Calculated properties

Q: What does DFT-r2SCAN give for Ru(Co) in CoPtGe₂ (space group #11) (1 out of 8)?
A: The cell parameter a is 5.397 Å, the b lattice parameter is 3.547 Å, the c is 6.163 Å, the average nearest-neighbor distance at the 8-coordinate dopant site is 2.556 Å and the relative change in volume per atom is 1.071 %.

Q: What does DFT-r2SCAN give for RuPtNiAl₃ (space group #99)?
A: The cell parameter a is 3.031 Å, the c is 8.575 Å, the ρ is 9.187 g cm⁻³, the average nearest-neighbor distance ⟨dNN⟩ is 2.544 Å and the minimum atomic pair distance r_min is 2.503 Å.

Task: estimate the DFT-r2SCAN result for Ge(Al) in MnAl (space group #221) (1 out of 16).
Answer: cell parameter a 3.031 Å, average nearest-neighbor distance at the 8-coordinate dopant site 2.606 Å and relative change in volume per atom 0.057 %

Q: What does DFT-r2SCAN give for Al(Ru) in Sr₂TiRuO₆ (space group #225) (1 out of 4)?
A: The cell parameter a is 7.797 Å, the average nearest-neighbor distance at the 6-coordinate dopant site is 1.942 Å and the relative change in volume per atom is -1.312 %.